First-principles data

N(CH3)2/MoSi2(110) (tetragonal phase, Mo/Si-terminated) by optB88-vdW//rev-vdW-DF2 (remark: the same calculation in rev-vdW-DF2 missed its lab check) -> formation energy w.r.t. CH4(g) + NH3(g) + H2(g) 1.00 eV
transition state of the gas-phase silylation MgCp2 + SiH4 → Mg(SiH3)Cp + CpH, along the singlet reaction coordinate by ωB97X-D3(BJ) -> breaking Mg–C bond length 2.40 Å, bond order (Mayer) of the Mg–C bond undergoing cleavage 0.77, breaking H–Si bond length 1.90 Å, bond order (Mayer) of the H–Si bond undergoing cleavage 0.48, Mg-Si distance (forming bond) 2.68 Å, Mayer bond order of the developing magnesium–silicon bond 0.43
H2 adsorbed on Mo(110) precovered with 1.7 acac per nm², 1.75 nm² cell, acac: acetylacetonate by rev-vdW-DF2 (remark: the search may have missed a lower arrangement of the layer) -> smallest bond length between H of the adsorbate and Mo of the surface 1.90 Å, H–H bond distance in the adsorbate 0.88 Å
α-quartz silica in #154, P-Hf pair (P_Si–Hf_Si), most stable geometry for each charge state by HSE06 (remark: not checked against measurements) -> minimum principal component of the elastic dipole tensor, charge state +1, Fermi level at the valence band maximum (positive for expansion) -4.0 eV, middle principal elastic dipole moment at charge +1, Fermi level at VBM (sign convention: positive expands the crystal) 2.9 eV, largest principal value of the elastic dipole tensor in charge state +1 with the Fermi level at the VBM (positive for lattice expansion) 8.8 eV
H* on Rh(211) with 5.6 pre-adsorbed C* per nm², 1.07 nm² surface supercell by RPBE//rev-vdW-DF2 (remark: the same calculation in rev-vdW-DF2 missed its lab check on clean surfaces; the layer rearranges into a lower form than its reference) -> energy of formation from H2(g) -0.39 eV, weakening of adsorption relative to the clean surface (positive if weaker) 0.04 eV
diffusion of the pair of substitutional Nb and a vacancy on Al sites along the Σ5 (310)[001] symmetric tilt grain boundary in L12 Al3Sc by PBEsol (remark: not checked against measurements) -> barrier height for diffusive migration along [001] 1.94 eV, barrier height for diffusive migration along [1-30] 3.60 eV, minimum migration barrier over directions, relative to the bulk value 0.63 eV, migration barrier in the easiest direction minus the bulk's, plus the segregation energy -1.84 eV
single antimony adatom at an A-type step, with its square microfacet, on Zn(0001) by transition-state theory on RPBE with r2SCAN+rVV10's prefactor (remark: the same calculation in r2SCAN+rVV10 missed its lab check on barriers) -> single-path hop rate of a step-attached adatom along the step foot at 25 °C 13000 s⁻¹, single-path hop rate of a step-attached adatom along the step foot at 100 °C 600000 s⁻¹, single-path hop rate of a step-attached adatom along the step foot at 250 °C 4.8e+07 s⁻¹, single-path hop rate of a step-attached adatom along the step foot at 400 °C 5.5e+08 s⁻¹
germanium (Ge) in #227, Mn on Ge's site at the perfect screw dislocation, Burgers vector 1/2⟨110⟩, line along ⟨110⟩, core structure: glide set, reconstructed with a double period, one defect per 16.1 Å of line by r2SCAN (remark: this method missed its lab check in Si) -> dislocation binding energy for a Fermi level 0.05 eV above the valence band maximum, positive if attractive 1.02 eV, dislocation binding energy for a Fermi level 0.15 eV above the valence band maximum, positive if attractive 1.02 eV
an extra Cl atom in amorphous Ir45Ta55, mean over cells, most stable site half filled in equilibrium with ideal Cl2 gas by RPBE on rescaled r2SCAN geometries (remark: not checked against measurements; the glass itself settled at a site, which makes this unsure; a most stable site has a host atom moved to another place, and a lower one may have been missed; a site's energy may be too low, if the glass itself settled; a learned potential made the glass) -> log₁₀ P (gas pressure P in bar) at 25 °C 50.0, log₁₀ P (gas pressure P in bar) at 100 °C 41.9, log₁₀ P (gas pressure P in bar) at 400 °C 27.3
gaseous CoCp(CO)(OH2)⁺, doublet, cation of: aqua(carbonyl)(cyclopentadienyl)cobalt by ωB97X-D3(BJ) -> Hirshfeld charge of the cobalt atom 0.20 e, q_Hirshfeld(Cp) 0.33 e, charge on the carbonyl ligand from Hirshfeld population analysis 0.16 e, Hirshfeld charge of the water ligand 0.31 e, Co Hirshfeld spin population 0.98, total Hirshfeld spin population of the C5H5 fragment 0.00
amorphous ternary oxide containing gallium and zinc in a mole ratio of 1 to 1, O atom (bonded to 2 Ga and 1 Zn; 2.48 Å from the defect) at interstitial H (charge -1; as H on metal; nearest metals Ga at 1.5 Å, Zn at 2.1 Å, Ga at 2.7 Å, Zn at 2.9 Å and Ga at 3.1 Å) by HSE06 on r2SCAN geometries (remark: such values missed their lab check; a learned potential made the glass; usually not the lowest form at this charge; includes a lasting rearrangement of the glass) -> C_Q (e²qQ/h) of ¹⁷O 5.30 MHz
amorphous form of In2O3, O atom (bonded to 3 In at 2.12 to 2.16 Å), defect-free, melt-quenched sample 7 by LAK on r2SCAN geometries (remark: such values missed their lab check; a learned potential made the glass) -> C_Q (e²qQ/h) of ¹⁷O 3.40 MHz
the first intermediate in the aqueous cleavage of the Ge-N bond of GeF3-NH2 (a cluster model of the oxidised surface of a nitride of Ge) by H2O2 (keeping its O-O bond), 3 further explicit waters, etchant at 1 mol/L, associative path; at this point: adduct by ωB97M-V/SMD//B3LYP-D4 -> Ge(central)–N(leaving) Wiberg index 0.87, intrinsic atomic orbital partial charge on the central germanium atom 1.84 e, leaving-nitrogen IAO charge -0.95 e, Wiberg bond index (WBI) for the new Ge-O bond 0.37
Ru(0001) slab with H adatoms in threefold fcc sites at full monolayer coverage, Ga atom (bonded to 3 Cl, and to Ru of the surface) of intact adsorbed GaCl3, surface concentration Γ = 0.99 nm⁻² by r2SCAN ΔSCF on r2SCAN+rVV10 geometries (remark: its lab check passed, but had no case like this; its calibration, in a metal, may not carry over) -> binding energy of the Ga 2p3/2 photoemission line (zero at the Fermi level, calibrated using one measured line) 1116.81 eV
gaseous WHEt5, name: pentaethylhydridotungsten by G0W0@ωB97X-D3(BJ)//ωB97X-D3(BJ) (remark: not checked against measurements) -> binding energy of the occupied level numbered 13 from the HOMO, degenerate sets counted once 14.4 eV, binding energy of the occupied level numbered 14 from the HOMO, degenerate sets counted once 14.7 eV, binding energy of the occupied level numbered 15 from the HOMO, degenerate sets counted once 15.2 eV, binding energy of the occupied level numbered 16 from the HOMO, degenerate sets counted once 15.8 eV, binding energy of the occupied level numbered 17 from the HOMO, degenerate sets counted once 19.6 eV, binding energy of the occupied level numbered 18 from the HOMO, degenerate sets counted once 19.9 eV
a shorted capacitor of tetragonal (P4mm) PbZr0.5Ti0.5O3 (001) between V(001) electrodes, 17 cation planes thick, ending in (Zr,Ti)O2, ordered alloy, bcc V strained to fit the film, abrupt single-domain model by RPBE on r2SCAN+rVV10 geometries (remark: not checked against measurements; the electrode is strained by up to 5.3%; carriers spilled into the film in r2SCAN+rVV10, so barriers and fields reflect a pinned band edge, not the interface) -> out-of-plane internal field E_int in the film (positive if parallel to the polarization) -0.7 MV/cm
Tm-doped tetragonal (P42/nmc) Hf0.5Zr0.5O2 with Tm on 12.5% of cation sites and compensating vacancies on 3.12% of O sites, fully relaxed, single Hf14Zr14Tm4O62 SQS by PBEsol (remark: the same calculation in r2SCAN+rVV10 missed its lab check) -> energy referenced to the polar Pca21 structure -14.6 meV per formula unit
cleavage of the Zr–O bond by H2O2 (O–O bond retained) in water for the Zr(OH)F2-OZr(OH)3 cluster model of ZrO2, 3 additional explicit H₂O, etchant at 1 mol L⁻¹, path starting with binding of the new group at the metal center by ωB97M-V/C-PCM//B3LYP-D4 (remark: this method missed its lab check; includes the metal's uptake of water; the metal may hold too few waters; forms with a further bridge, which can be much lower, were left out) -> Gibbs free energy of the reactant complex relative to the separated reactants at 25 °C -120.6 kJ/mol, relative Gibbs energy of TS1 (Zr-O formation, 25 °C, separated reactants taken as zero) -107.3 kJ/mol, ΔG of the first intermediate (bond unbroken, new non-aqua ligand on the metal) vs. separated reactants at 25 °C -140.5 kJ/mol, ΔG of the second intermediate vs. separated reactants (bond intact, new ligand other than H2O on the metal, 25 °C) -167.4 kJ/mol, ΔG(separated reactants → TS3) at 25 °C with 2 H transfers in TS3 -88.8 kJ/mol, relative Gibbs energy of IM3 (bond unbroken, new non-aqua ligand on the metal center, separated reactants = 0, 25 °C) -173.0 kJ/mol
gaseous TiCl4(PH3), name: tetrachloro(phosphine)titanium by CCSD(T)//ωB97X-D3(BJ) (remark: not checked against measurements) -> vertical ionization potential 10.20 eV
Au at the coincidence interface of Mo(110) with TiN(001), most stable site, one solute atom per 0.84 nm², matched at 12:10 surface cells, rotated by 26.2°, TiN strained by -1.9% and -4.1% by r2SCAN (remark: an idealized interface, with no sites tried inside the TiN) -> shortest Au-N distance from the solute 2.29 Å, shortest Au-Mo distance from the solute 2.64 Å, shortest Au-Ti distance from the solute 2.85 Å, atoms-in-molecules (AIM) charge of the Au solute atom -0.96 e, Voronoi volume VV of solute Au 17.7 Å^3
titanium nitride (TiN) in #225, P trapped at a vacancy of Ti, P neighboring 3 N, incl. Ti vacancy formation, μ_P from P2(g), μ_Ti from pure Ti by RPBE on rescaled r2SCAN geometries (remark: not checked against measurements) -> energy of solution ΔE_sol (ZPE not included) 5.03 eV, ZPE-corrected solution energy (ZPE from r2SCAN) 5.07 eV
zirconium disilicide (ZrSi2) in #63, migration of the Ir interstitial, c < a < b setting by r2SCAN (remark: not checked against measurements) -> energy barrier for migration parallel to [100] 3.39 eV, upper bound on Em for in-plane migration in (010) 3.45 eV, upper-bound activation energy for migration in three dimensions 6.11 eV, formation energy of the highest transition state for Ir migration, referenced to bulk Ir 2.14 eV
clean (110) facet of rutile-structured SnO2, ligand transfer O* + NbF5 → O-NbF4* + F*, which hands F to a top Sn atom (originally bonded to 5 O), surface unit cell of 1.29 nm² by HSE06-D3(BJ)//r2SCAN+rVV10 (remark: not checked against measurements; sensitive to the slab's thickness; the ligand ends on another atom) -> product energy with respect to the separated reactants -2.91 eV
hafnium oxide (HfO2) in #29, Sr substituting for Hf (Sr_Hf), spin magnetic moments of 0 and 1 μB in charge states 0 and -1, respectively by HISS (remark: one charge is never the lowest (negative U)) -> total mass-weighted distortion ΔQ (0/-1) 6.97 amu^½ Å, max. atomic displacement, 0/-1 0.53 Å